Al in #225, randomly placed Zn atoms on Al sites, c = 25.0/100 per lattice site by PBEsol => typical nearest-neighbor distance d(Zn–Zn) 2.78 angstrom, typical d<sub>NN</sub>(Zn→Al) 2.77 angstrom, typical nearest-neighbor distance d(Al–Al) 2.79 angstrom